We ran r²SCAN+SOC on electrons in BaIr4S8 (C2/m) (remark: The undoped crystal's own electrons and holes change the coefficient by 10 μV/K or more up to 10¹⁹ per cm³ at 900 K, and the second set's often at heavier doping and lower temperature too. Those values hang on the gap, and on giving electrons and holes the same relaxation time. r2SCAN usually makes a gap too narrow. HSE06 gives these bands a gap of 1.61 eV) and found that its Seebeck coefficient α for a doping density of 1e+18/cm³ at 600 K is -705 μV K⁻¹, its Seebeck coefficient α for a doping density of 1e+19/cm³ at 600 K is -507 μV K⁻¹, its Seebeck coefficient α for a doping density of 1e+20/cm³ at 600 K is -311 μV K⁻¹ and its Seebeck coefficient α for a doping density of 1e+21/cm³ at 600 K is -128 μV K⁻¹.